Calculated properties

formula & system & theory & remark & Gibbs energy barrier at 25 °C (largest rise from the reactants or any minimum reached first) [kJ/mol] \\
\hline
OH⁻ attack on Si(OH)3-H in water leading to Si–H cleavage & 3 additional explicit waters, etchant concentration 1 mol/L, associative mechanism, alternative to the lowest-energy path located & ωB97M-V/C-PCM//B3LYP-D4 & this method missed its lab check & 47.0 \\
etch reaction of SiH(SiH3)2-SiH3 with NH4⁺/F⁻ (silicon cluster model, Si-Si bond breaking, aqueous) & explicit solvation by 3 extra waters, 1 molar etchant in preassociated form, associative channel, distinct from the lowest channel identified & ωB97M-V/C-PCM//B3LYP-D4 & this method missed its lab check; rough, as a constrained structure stands in for a saddle & 119.4 \\